Calculated properties

compound & space group & case & method & remark & result \\
\hline
beta-N$_{4}$Si$_{3}$ & - & substitutional As impurity at the N site (As$_{N}$), orientation-averaged, defect conc. 1E20/cm3, N site (Wyckoff 6h), net charge +2, interstitial-like As next to the vacated site, excl. carrier scattering of phonons & r2SCAN + T-matrix and Boltzmann transport & this method missed its lab check on dopants that give free carriers; the defect's scattering is probably a little low; this method makes the pure crystal's conductivity far too high & lattice thermal conductivity κ$_{L}$ at 300 K including only the force-constant perturbation of the defect 62.2 W m-1 K-1 \\
cubic AsB & - & substitutional Ti impurity at the B site (Ti$_{B}$), q = 0, S = 1/2, Ti displaced from the lattice site, akin to an interstitial–vacancy complex, defect density 1e20 cm⁻³ & r2SCAN + T-matrix and Boltzmann transport & this method missed its lab check; leaves out scattering by the defect's spin or reorientation; rough, as its electronic state depends on the k-points & LTC at 300 K with the defect modelled solely by its mass difference ΔM 404 W m-1 K-1; lattice thermal conductivity κ$_{L}$ at 300 K including only the force-constant perturbation of the defect 81.9 W m-1 K-1 \\
rock salt MgO & - & vacancy on O's site, neutral, defect concentration 1 × 10²⁰ cm⁻³ & r2SCAN + T-matrix and Boltzmann transport & this method missed its lab check; the change in the bonds probably reaches beyond the atoms calculated; a lower structure may have been missed; this charge state may not be the stable one & lattice thermal conductivity κ$_{L}$ at 300 K for a boundary mean free path of 20 nm 18.5 W m-1 K-1; lattice thermal conductivity κ$_{L}$ at 300 K for a boundary mean free path of 100 nm 30.4 W m-1 K-1; lattice thermal conductivity κ$_{L}$ at 300 K for a boundary mean free path of 1000 nm 41.4 W m-1 K-1 \\
4H-SiC & P63mc & Er on C's site, 4H polytype, quasi-cubic (k) C site, charge +3, Er relaxed off the site, like an interstitial beside a vacancy, no free-carrier scattering, averaged over directions & r2SCAN + T-matrix and Boltzmann transport & this method missed its lab check on dopants that give free carriers; the defect's scattering is probably a little low & k$_{L}$ (300 K, defect conc. 1e17 cm⁻³) 422 W m-1 K-1; lattice thermal conductivity (LTC) with 1 × 10^18 defects/cm^3 at T = 300 K 381 W m-1 K-1; κ$_{ph}$ (T = 300 K, n$_{def}$ = 1 × 10¹⁹ cm⁻³) 246 W m-1 K-1; lattice thermal conductivity (LTC) with 1 × 10^20 defects/cm^3 at T = 300 K 93.0 W m-1 K-1 \\
wurtzite GaN & P63mc & Al on Ga's site, neutral, averaged over directions & HSE06 (partly with r2SCAN force constants) + T-matrix and Boltzmann transport & the same calculation in r2SCAN missed its lab check & k$_{L}$ (300 K, defect conc. 1e17 cm⁻³) 238 W m-1 K-1; lattice thermal conductivity (LTC) with 1 × 10^18 defects/cm^3 at T = 300 K 237 W m-1 K-1; κ$_{ph}$ (T = 300 K, n$_{def}$ = 1 × 10¹⁹ cm⁻³) 227 W m-1 K-1; lattice thermal conductivity (LTC) with 1 × 10^20 defects/cm^3 at T = 300 K 177 W m-1 K-1; κ$_{L}$ at 300 K with 1 × 10²¹ defects/cm³ 95.6 W m-1 K-1 \\
α-Al2O3 & R-3c & C on O's site, charge -2, no free-carrier scattering, 1e20 defects/cm³ & r2SCAN + T-matrix and Boltzmann transport & this method missed its lab check on dopants that give free carriers; the defect's scattering is probably a little low; the change in the bonds probably reaches beyond the atoms calculated & κ$_{L}$ (⊥ c, 300 K) 33.5 W m-1 K-1; κ$_{ph}$(300 K) along c 35.0 W m-1 K-1 \\
wurtzite OZn & - & substitutional C impurity at the O site (C$_{O}$), neutral charge state, spin moment 2 μ$_{B}$, defect density 1×10²⁰ cm⁻³ & HSE06 (partly with r2SCAN force constants) + T-matrix and Boltzmann transport & the same calculation in r2SCAN missed its lab check; leaves out scattering by the defect's spin or reorientation; the change in the bonds probably reaches beyond the atoms calculated; from a small supercell, whose images affect the defect strongly & κ$_{L}$ (⊥ c, 300 K) 31.9 W m-1 K-1; κ$_{ph}$(300 K) along c 34.8 W m-1 K-1 \\
zinc blende AlP & F$\bar{4}$3m & substitutional Y impurity at the Al site (Y$_{Al}$), zero net charge & HSE06 (partly with r2SCAN force constants) + T-matrix and Boltzmann transport & the same calculation in r2SCAN missed its lab check; from a small supercell, whose images affect the defect strongly & k$_{L}$ (300 K, defect conc. 1e17 cm⁻³) 104 W m-1 K-1; lattice thermal conductivity (LTC) with 1 × 10^18 defects/cm^3 at T = 300 K 98.9 W m-1 K-1; κ$_{ph}$ (T = 300 K, n$_{def}$ = 1 × 10¹⁹ cm⁻³) 80.1 W m-1 K-1; lattice thermal conductivity (LTC) with 1 × 10^20 defects/cm^3 at T = 300 K 43.3 W m-1 K-1; κ$_{L}$ at 300 K with 1 × 10²¹ defects/cm³ 14.9 W m-1 K-1 \\